First-principles data

r2SCAN+rVV10 with HSE06 band edges predicts that the CdI2/PtO2 vdW heterojunction has a ΔEc (top layer relative to the bottom layer) of 1.16 eV. r2SCAN+rVV10 gives tetragonal CuAlTe2(110) covered by cubic Au(111), coincidence cell 2 a closest atomic contact across the interface of 2.55 Å and an interface dipole of 0.783 eV.